Computed values

InGaZnO<sub>4</sub> in a low-density amorphous state at 5.53 g/cm³, In atom (with a share of the trapped electrons; neighbours O at 2.19, 2.20 and 2.22 Å; nearest metal In at 2.98 Å; 2.71 Å from the defect) at interstitial H (charge -1; as a hydroxyl; nearest metals Zn at 2.5 Å, Ga at 2.6 Å, In at 2.7 Å, Zn at 2.8 Å and Ga at 3.0 Å) by DFT-r2SCAN (remark: a learned potential made the glass; the structure isn't a minimum in HSE06; metals trap two of the electrons, and in HSE06 such forms are almost never as stable as charge +1; includes a lasting rearrangement of the glass) -> excess s-electron population in the atomic sphere over that of the same atom in the absence of the defect 0.21